DFT results

[r2SCAN+rVV10] GeBiSbS4 (I-4m2, No. 119): calculated band gap = 0.00 eV
[DFT-PBE] LiCd2 (P6/mmm, No. 191): DOS within ~0.2 eV of EF = 0.306 states/eV per atom, ⟨vF⟩ = 10.14 10⁵ m/s
[DFT-PBE] rocksalt ScN (Fm-3m, No. 225), uniaxially strained by +2.4% along [110], zero transverse strain: DOS within ~0.2 eV of EF = 0.019 states/eV per atom, elastic strain energy = 8.199 meV atom⁻¹, applied uniaxial stress (σ > 0 for tension) = 9.283 GPa
[PET-OMAD-S (machine-learned potential)] cubic Rb2SiF6 (Fm-3m), +0.5% uniaxial strain along [001]: cell volume per atom = 16.7 Å3/atom